Calculated properties

crystal & space group & system & measured & theory & remark & electron affinity χ [eV] \\
\hline
Rb5H4Cl & I4/mmm & (001) surface, 6.2 Å film & - & PBE+D3(BJ) & - & 0.69 \\
SnSSe & P2/m & two-dimensional crystal, 2-layer stack & - & PBE+D3(BJ) & - & 5.30 \\
InSb & - & (110) film, about 12 Å thick, with P for the outermost Sb & - & HSE06@PBE & - & 4.47 \\
4H-SnS2 & P63mc & two-dimensional crystal, 2-layer stack & SnS2 (P-3m1): electron affinity 4.24 eV & DFT (LDA) & - & 5.56 \\
ordered GaSe0.5S0.5 & P-3m1 & two-dimensional crystal, 4-layer stack & - & DFT (LDA) & - & 4.27 \\
MgPb4SnS6 & P2/m & (110) surface, 10.8 Å film & - & DFT (PBEsol) & - & 4.07 \\
Bi2Br3I3 & Cm & sheet, 2 layers & - & DFT (LDA) & doubtful & 4.34 \\
HfS2 & P63mc & two-dimensional crystal, 4-layer stack & - & DFT (PBE) & doubtful & 5.26 \\
ordered Ga0.75Al0.25As(010) slab & Cm & t_film = 9.9 Å & - & DFT (PBE) & - & 3.71 \\
low quartz (SiO2) & - & (0001) surface plane, t_film = 9.1 Å & SiO2 (amorphous): electron affinity 0.9 eV (300 K, approximate) & HSEsol & - & 4.35 \\
In2GaAs3(11-20) slab & P3m1 & t_film = 8.4 Å & - & HSE06+D3(BJ) & - & 3.70 \\
YScN2(110) slab & P4/mmm & t_film = 14.2 Å & - & hybrid DFT (HSE06) & - & 2.71 \\
LiYS2(11-20) slab & R-3m & t_film = 7.7 Å & - & DFT (PBEsol) & - & 2.91 \\
HfC(0001) slab & P63/mmc & t_film = 11.6 Å & - & DFT (PBE) & - & 3.57 \\
ordered WSe1.75S0.25 & R3m & two-dimensional crystal, 1 ML & - & PBE+D3(BJ) & doubtful & 3.41 \\
ordered Cd0.5Hg0.5S(100) slab & Pca21 & t_film = 10.8 Å & - & DFT (PBEsol) & - & 4.77 \\
rhombohedral MoS2 & - & two-dimensional crystal, 3-layer stack & MoS2 (P63/mmc): electron affinity 4 eV & optB88-vdW & doubtful & 4.56 \\
beta-Ge3N4(0001) slab & P63/m & t_film = 7.7 Å & - & HSE06@PBE & - & 4.75 \\
o-HfO2(100) slab & Pca21 & t_film = 5.2 Å & HfO2 (phase not stated): electron affinity 2.5 eV & DFT (PBEsol) & - & 3.33 \\
BaScO2I(100) slab & Cmcm & t_film = 6.0 Å & - & HSEsol & - & 3.64 \\
In2SeS & Cm & sheet, 1 layer & - & r²SCAN+D3(BJ)-ATM & doubtful & 4.37 \\
Li2TaNbO6 & R-3 & (11-20) surface, 5.2 Å film & - & DFT (PBEsol) & - & 3.52 \\
Li3PS4(100) slab & I-42m & t_film = 8.3 Å & - & DFT (PBEsol) & - & 3.73 \\
O1-NiO2 & P-3m1 & sheet, 4 layers & - & DFT (r2SCAN) & - & 7.34 \\
rhombohedral WS2 & - & two-dimensional crystal, 4-layer stack & - & PBEsol+D3(BJ)-ATM+SOC & doubtful & 4.06 \\
WSeTe & P-3m1 & sheet, 1 layer & - & PBE+D3(BJ) & doubtful & 3.12 \\
wurtzite ZnTe & P63mc & (11-20) surface, 6.5 Å film & ZnTe (cubic, F-43m): electron affinity 3.5 eV & DFT (LDA) & - & 3.64 \\
Ag2O3(010) slab & Fdd2 & t_film = 9.6 Å & - & DFT (PBE) & - & 6.67 \\
ordered Sb2S1.5Te1.5 & Cm & two-dimensional crystal, 2-layer stack & - & DFT (r2SCAN) & doubtful & 5.30 \\
ordered GaAs0.5Sb0.5(11-20) slab & P3m1 & t_film = 10.6 Å & - & LAK & - & 3.88 \\
ordered Cs0.5K0.5Br(11-20) slab & R-3m & t_film = 5.0 Å & - & SCAN & - & 1.13 \\
CsBaI3(001) slab & Pnma & t_film = 10.1 Å & - & DFT (PBEsol) & - & 1.92 \\